Simulation summary

| Compound | Functional | Result |
|---|---|---|
| Fm-3m PtIn2(110) on F-43m ZnS(110) | r2SCAN+rVV10 | shortest film–substrate distance 2.48 Å; interface dipole Δ -0.311 eV |
| P63/mmc Tc(0001) on R-3c LaAlO3(0001) | r2SCAN+rVV10 | shortest film–substrate distance 2.14 Å; interface dipole Δ 1.59 eV |
| Pd3B(001)/Ag2BaSnSe4(100) junction | r2SCAN+rVV10 | shortest film–substrate distance 2.43 Å; interface dipole Δ 0.0525 eV |
| Pm-3m ErMg(110) on I-42m Cu2ZnGeS4(103), fit 3 | r2SCAN+rVV10 | shortest film–substrate distance 2.35 Å; interface dipole Δ -1.14 eV |
| hexagonal cobalt(10-10)/calcium sulfide (100) junction | r2SCAN+rVV10 | shortest film–substrate distance 2.30 Å; interface dipole Δ 2.04 eV |
| P63/mmc Zr(0001) on P-3m1 La2O3(0001) | r2SCAN+rVV10 | shortest film–substrate distance 2.15 Å; interface dipole Δ 2.24 eV |
| PaAs(100)/aluminum niobate (001) junction | r2SCAN+rVV10 | shortest film–substrate distance 2.24 Å; interface dipole Δ -0.320 eV |
| iron diarsenide (101)/indium phosphide (100) junction | r2SCAN+rVV10 | shortest film–substrate distance 2.24 Å; interface dipole Δ -0.770 eV |
| V8N(100)/Ba2PdF6(100) junction | r2SCAN+rVV10 | shortest film–substrate distance 1.88 Å |
| zirconium(0001)/iron diphosphide (001) junction | r2SCAN+rVV10 | shortest film–substrate distance 2.47 Å; interface dipole Δ -0.482 eV |
| cobalt disilicide (110)/monoclinic bismuth vanadate (010) junction, fit 3 | r2SCAN+rVV10 | shortest film–substrate distance 1.68 Å; interface dipole Δ -0.0628 eV |
| Ag3Sn(100)/potassium cuprate(III) (110) junction | r2SCAN+rVV10 | shortest film–substrate distance 2.12 Å; interface dipole Δ 1.81 eV |
| Ti2AlC(0001)/zinc oxide (10-10) junction | r2SCAN+rVV10 | shortest film–substrate distance 2.04 Å; interface dipole Δ 0.218 eV |
| P-6m2 NbN(10-11) on Pnma Sr2Sn(001) | r2SCAN+rVV10 | shortest film–substrate distance 2.74 Å; interface dipole Δ 1.08 eV |
| dimolybdenum nitride (001)/zinc gallium telluride (100) junction | r2SCAN+rVV10 | shortest film–substrate distance 2.71 Å; interface dipole Δ -1.42 eV |
| TiGa3(001)/copper niobium sulfide (100) junction | r2SCAN+rVV10 | shortest film–substrate distance 2.43 Å |
| vanadium aluminum carbide (0001)/cubic gallium nitride (110) junction | r2SCAN+rVV10 | shortest film–substrate distance 2.03 Å; interface dipole Δ 0.681 eV |
| Ti5Al2C3(0001)/aluminum nitride (0001)A junction | r2SCAN+rVV10 | shortest film–substrate distance 1.98 Å; interface dipole Δ -0.699 eV |
| niobium(100)/Ca4P2O(001) junction | r2SCAN+rVV10 | shortest film–substrate distance 2.93 Å; interface dipole Δ 2.25 eV |
| thorium monotelluride (110)/CdZnTe2(100) [zincblende (110)] junction | r2SCAN+rVV10 | shortest film–substrate distance 3.17 Å; interface dipole Δ -1.74 eV |
| boron suboxide (01-12)/trigonal silica(10-10) junction | r2SCAN+rVV10 | shortest film–substrate distance 1.41 Å |
| nickel monoaluminide (110)/KNdS2(10-14) junction | r2SCAN+rVV10 | shortest film–substrate distance 2.45 Å; interface dipole Δ 1.63 eV |
| aluminum(110)/lead sesquioxide (100) junction | r2SCAN+rVV10 | shortest film–substrate distance 1.75 Å; interface dipole Δ -0.0419 eV |
| I4/mmm WSi2(001) on F-43m BN(100) | r2SCAN+rVV10 | shortest film–substrate distance 1.83 Å; interface dipole Δ 0.108 eV |
| rhodium(100)/MgRh2O4(100) junction | r2SCAN+rVV10 | shortest film–substrate distance 1.93 Å; interface dipole Δ -0.361 eV |
| I41/amd Sn(110) on P21/m ZrS3(001) | r2SCAN+rVV10 | shortest film–substrate distance 2.65 Å; interface dipole Δ -0.372 eV |
| Fd-3m NdMg2(100) on F-43m AlP(100) | r2SCAN+rVV10 | shortest film–substrate distance 2.53 Å; interface dipole Δ -2.23 eV |
| silver(110)/RbLuSe2(0001) junction, fit 2 | r2SCAN+rVV10 | shortest film–substrate distance 3.47 Å; interface dipole Δ 2.64 eV |
| hafnium(0001)/rhombohedral molybdenum disulfide (0001) junction | r2SCAN+rVV10 | shortest film–substrate distance 2.53 Å; interface dipole Δ -0.344 eV |
| lead(100)/K2MgH4(001) junction | r2SCAN+rVV10 | shortest film–substrate distance 2.14 Å; interface dipole Δ 1.55 eV |
| titanium disilicide (001) [Cmcm]/phosphorus(010) junction | r2SCAN+rVV10 | shortest film–substrate distance 2.18 Å; interface dipole Δ -0.133 eV |
| Pd3B(010)/Bi2Te2Se(0001) junction | r2SCAN+rVV10 | shortest film–substrate distance 2.60 Å; interface dipole Δ 0.00879 eV |